Calculated properties

## ordered W0.5Mo0.5GeSi (space group P4mm), Ga atom occupying a Ge lattice site (next to 1 Mo, 5 Si and 4 W), 6.25% Ga doping
rev-vdW-DF2 results
density of electronic states g(E) within roughly 0.4 eV on either side of the Fermi level: 0.196 states/eV per atom

## epsilon-FeSi-type NiSi
DFT-PBEsol results
density of electronic states g(E) within roughly 0.4 eV on either side of the Fermi level: 0.350 states/eV per atom

## full-Heusler VCo2Sn
DFT-PBE results
remark: doubtful
density of electronic states g(E) within roughly 0.4 eV on either side of the Fermi level: 0.903 states/eV per atom
spin polarization around the Fermi energy: 50.25 %

## NbWS2TeSe, nanosheet
DFT-PBEsol results
remark: doubtful
density of electronic states g(E) within roughly 0.4 eV on either side of the Fermi level: 0.514 states/eV per atom

## C15 Mg2La (space group Fd-3m), Cd substituting for Mg, 1 in 16
DFT-PBEsol results
density of electronic states g(E) within roughly 0.4 eV on either side of the Fermi level: 0.973 states/eV per atom

## MoTaS4 (space group P-6m2), Sb atom occupying a S lattice site (next to 3 Ta), 1/16 substitution
optB88-vdW results
density of electronic states g(E) within roughly 0.4 eV on either side of the Fermi level: 0.314 states/eV per atom

## Ti6BGaSi (space group P-6)
DFT-PBEsol results
remark: doubtful
density of electronic states g(E) within roughly 0.4 eV on either side of the Fermi level: 0.901 states/eV per atom

## SnPbGe2 (space group P-4m2)
AM05 results
density of electronic states g(E) within roughly 0.4 eV on either side of the Fermi level: 0.139 states/eV per atom

## ThAu2Al2 (space group P4/nmm), neutral Au vacancy (4-fold site), 30-atom cell
DFT-r2SCAN results
density of electronic states g(E) within roughly 0.4 eV on either side of the Fermi level: 0.438 states/eV per atom

## IrCuAl2 (space group Cmme), with +1.2% equibiaxial strain parallel to (010) in the ordered crystal's frame
DFT-PBE results
density of electronic states g(E) within roughly 0.4 eV on either side of the Fermi level: 0.082 states/eV per atom

## MoRe (space group R-3m), neutral Re-on-Mo antisite, 32-atom cell
DFT-PBE results
density of electronic states g(E) within roughly 0.4 eV on either side of the Fermi level: 0.963 states/eV per atom

## GaNb4Se8 (space group F-43m), neutral Se vacancy (4-fold site), 26-atom supercell
DFT-PBE results
remark: doubtful
density of electronic states g(E) within roughly 0.4 eV on either side of the Fermi level: 0.427 states/eV per atom

## NiCu (space group Pm-3m)
LDA (VWN) results
density of electronic states g(E) within roughly 0.4 eV on either side of the Fermi level: 0.995 states/eV per atom
spin polarization around the Fermi energy: -13.87 %
max. atomic spin moment m_s: 0.102 μ_B

## PbCdTe2 (space group R-3m)
DFT (LDA) results
remark: doubtful
density of electronic states g(E) within roughly 0.4 eV on either side of the Fermi level: 0.188 states/eV per atom

## Ta5AuS (space group F-43m), neutral S vacancy, 28-atom supercell
DFT-PBE results
density of electronic states g(E) within roughly 0.4 eV on either side of the Fermi level: 0.614 states/eV per atom

## TiVRuC (space group P-3m1)
DFT (LDA) results
density of electronic states g(E) within roughly 0.4 eV on either side of the Fermi level: 0.695 states/eV per atom